Calculated properties

| Crystal | Symmetry | System | Method | Remark | Formation energy [eV] |
|---|---|---|---|---|---|
| PdZrMoSe6 | Cm | neutral Se vacancy (site 4 of 6), 27-atom cell, from the pure elements | HSE06 | doubtful: it includes the strain energy of another functional's geometry | 0.7 |
| Hf2S3Se | Pm, #6 | neutral point defect S_i, vs. pure elements, 24 atoms/cell | rVV10 | - | 1.3 |
| HfZnMgO4 | Imma, #74 | neutral point defect Zn_Hf, vs. pure elements, 28 atoms/cell | optB88-vdW | doubtful: it includes the strain energy of another functional's geometry | 9.4 |
| MgTiCu4 | F-43m | neutral Cu vacancy, 24-atom cell, from the pure elements | LDA | doubtful: it includes the strain energy of another functional's geometry | 1.5 |